PET-MAD (a learned potential, grain ang: 19, relaxed ang: 14) run on Ru (11-24) grain boundary (structure 2) finished: grain boundary energy (GBE) = 1.78 J m⁻², excess volume per unit area = 0.232 Å
PET-MAD (a learned potential) run on Σ3 twist (110) grain boundary in Cu, second form finished: grain boundary energy (GBE) = 0.793 J m⁻², excess volume per unit area = 0.154 Å
r²SCAN (relaxing) run on clean Σ9(221) boundary in molybdenum finished: grain boundary energy (GBE) = 2.27 J m⁻², excess volume per unit area = 0.228 Å, specific resistance γR = 0.8819 fΩ m²